Task: estimate the DFT (PBE) result for a neutral vacant Pt site in Pt2Si3 (space group P6_3/mmc) (30-atom cell, Pt-rich).
Answer: E_f 2.4 eV

Q: What does DFT (PBE) give for the (111) surface of L12 Pt3Zn (space group Pm-3m) (8.9 Å film)?
A: The N(E) within ~0.2 eV of EF is 0.884 states/eV per atom.

Q: What does DFT (PBEsol) give for the (001) surface of ordered Sc0.5In0.5N (space group I4_1/amd) (4.5 Å film)?
A: The ionization potential (IP) is 3.8 eV.

Task: estimate the optB88-vdW result for ZrPbPBr (space group Pmn2_1) (remark: without LO-TO splitting).
Answer: highest Γ-point phonon frequency 352 cm-1

Q: What does EAM (force field) give for CoAg2Cu (space group P4mm)?
A: The stiffness matrix element C44 is 63.31 GPa, the νH is 0.353, the longitudinal sound velocity vl (polycrystalline) is 4.296 km s⁻¹, the polycrystalline shear wave velocity is 2.050 km s⁻¹ and the θD^el is 281.2 K.

Q: What does r2SCAN meta-GGA give for a Ga-for-Si substitution in β-yttrium disilicate (space group C2/m) (16.7% Ga)?
A: The total magnetization of the cell is 1 μ_B and the maximum local spin moment is 0.365 μ_B.

Task: estimate the DFT (PBEsol) result for the (10-10) surface of Ti2CO (space group R-3m) (3.5 Å film).
Answer: work function φ 3.1 eV

Q: What does DFT (PBEsol) give for ordered ZnSi0.75Ge0.25N2 (space group P1)?
A: The mixing energy relative to ZnGeN2 and ZnSiN2 in the Pna21 structure is 3.800 meV/atom.